- hexagonal N₂TaZr (P6̄m2): DFT-PBE lattice constant a 3.063 Å, cell length c 5.584 Å, density ρ 10.98 g/cc, nearest-neighbor distance averaged over all atoms 2.232 Å, shortest interatomic distance 2.211 Å